At the rev-vdW-DF2//r²SCAN+rVV10 level, atomic Cl adsorbed on fluorinated MgO(111), with 13.1 bridging F per nm² (coverage 1.09 per nm²) (remark: not checked against measurements) shows a binding energy to the surface (negative if bound) of -0.16 eV and an adsorption energy relative to ½ Cl₂ of 1.25 eV.